DFT results

compound & symmetry & system & functional & remark & result \\
\hline
Ti$_{5}$Ge$_{2}$Si & Fmmm & indium on the silicon site, 1 of 4 replaced & GGA-PBEsol & - & DOS within ~0.4 eV of E$_{F}$ 1.055 states/eV per atom \\
Zr$_{2}$IrPtSi$_{2}$ & Pmn2$_{1}$ & neutral zirconium on the iridium site, supercell of 24 atoms & r²SCAN & - & maximum atomic displacement in the host lattice 0.165 angstrom \\
K$_{2}$NiCl$_{4}$(100) surface & I4/mmm & 11.8 Å thick film & GGA-PBEsol & doubtful & DOS within ~0.2 eV of E$_{F}$ 0.167 states/eV per atom; near-E$_{F}$ spin polarization -38.34 %; maximum site-projected spin moment 1.393 μ_B \\
TiTa$_{2}$NbC$_{4}$(100) surface & I$\bar{4}$m2 & 4.4 Å thick film & PET-OMat-S (machine-learned potential) & - & surface energy σ 1.52 J m-2 \\